Calculated properties

We ran r2SCAN+rVV10 on the etch step (*O)2(*SiH)SiH + H2O2(g) → (*O)(*SiH)SiH(OH) + *OOH (H2O2 breaking the Si-O back bond; O inserted in two of its back bonds) on Si(100)-(2×1), with one H on each dimer atom (1.18 nm² cell) and found that its equilibrium length of the product's new Si-O bond is 1.62 angstrom and its length of the new O-O bond in the product is 1.48 Å. When the reaction O-H* + SiMe3(NHSiMe3) → O-SiMe2(NHSiMe3)* + CH4 (first ligand exchange) on (101) surface of α-cristobalite SiO₂ with 4.9 Q³ silanols per nm² (simulation cell of area 1.63 nm²) is calculated with r2SCAN+rVV10, the equilibrium length of the product's newly created Si-O bond is 1.64 angstrom.